According to r²SCAN+rVV10, AgTa3V2O13 in R-3c has a mass per unit volume of 6.96 g/cc, an energy relative to competing phases of 47 meV per atom and a crystal binding energy relative to isolated atoms of 6.60 eV per atom.
At the DFT (r2SCAN) level, Ir6ZnAl5 in Cmmm shows an E_f of -0.9 eV per atom.
According to DFT (r2SCAN), CaIrO3 in P21/c has a shear modulus of 75 GPa and a Young's modulus E of 191 GPa.
According to DFT (r2SCAN), a (0001) slab of YAuGe in P63mc has a surface energy σ of 1.4 J m⁻².
At the DFT (r2SCAN) level, Cr2RhPt2 in I4/mmm shows a net spin moment of 0.0 μ_B/atom.
At the DFT (r2SCAN) level, a neutral vacancy on the O sublattice (V_{O}) in Ag3ZrO4 in C2/m shows a change in net magnetic moment per vacancy of 2 μB.
According to DFT (r2SCAN), Sr2Pb5Cu2S8 in Cccm has an ionisation energy of a hydrogen-like donor of 0.3 meV, a donor Bohr radius of 204.3 Å and a static relative permittivity ε_r screening a point charge of 133.5.
According to hybrid DFT (HSE06), In2SiS3 in P-1 has a theoretical bandgap energy of 1.8 eV.
At the DFT (r2SCAN) level, Be2SnSiAs4 in P21 shows a theoretical E_g (direct) of 1.03 eV.
At the DFT (r2SCAN) level, a (10-12) slab of VReSi4 in P6422 shows a surface energy σ of 2.0 J m⁻².
At the DFT (PBEsol) level, Mg2V5B12 in R-3m shows a shear modulus of 140 GPa and a Young's modulus E of 345 GPa.
According to HSEsol, NdTiSbO6 in P-1 (remark: 4f levels left out) has a theoretical bandgap energy of 4.5 eV.
According to r²SCAN+rVV10, RaAc9Sb6Te3Se in P4/mmm has a cell volume per atom of 38 A^3/atom.
At the DFT (r2SCAN) level, PbHfO4 in P2/c shows a shear modulus of 67 GPa and a Young's modulus E of 176 GPa.
According to r²SCAN+rVV10, Tl2Sc7N6 in P63/mmc has a theoretical bandgap energy of 0.0 eV.
At the DFT (r2SCAN) level, CsRbHf4Zr4N10 in P-3m1 shows a bulk modulus B of 50 GPa.